DFT results

ZrNb3N4 in R-3m by GGA-PBEsol (remark: doubtful: it includes the strain energy of another functional's geometry) => energy of formation -1.59 eV/atom
VGe3 in Pm-3n, +1.5% uniaxial strain along [111] by GGA-PBEsol => density of states within about 0.2 eV of the Fermi level 0.556 states/eV per atom, largest spin moment on one atom 1.299 μB, energy relative to the unstrained cell -0.194 meV/atom, uniaxial stress, positive in tension -0.086 GPa
KIn₂CSb in #99, (001) biaxial strain, ε∥ = +3%, ε⊥ = 0 by GGA-PBE => density of states within about 0.2 eV of the Fermi level 0.370 states/eV per atom, mean in-plane stress, positive in tension 2.338 GPa
paraelectric rubidium dihydrogen phosphate in #122 by r²SCAN => energy of formation -1.95 eV/atom; vs measured: formation enthalpy -1569.7 kJ/mol (298 K)
SiSn in #225, (001) plane strained biaxially by +0.75% by GFN1-xTB (tight binding) => volume 19.9 Å³/atom
antimony telluride, ultrathin sheet by MACE-MPA-0+D3(BJ) (machine-learned potential) => lowest optical phonon at the zone centre (negative if imaginary) 49.37 cm⁻¹
CoZnO₂ in #156, P3m1 atomic arrangement with 33% mixed pairs by GGA-PBEsol => lattice constant a 3.187 Å, lattice constant c 15.71 Å, density 5.636 g/cm³, mean distance to the nearest neighbour 1.950 Å
BiPd in #194, +2.4% [11̄00] uniaxial strain by CHGNet 0.3.0 (machine-learned potential) => energy relative to the unstrained cell 0.298 meV/atom, uniaxial stress, positive in tension 0.182 GPa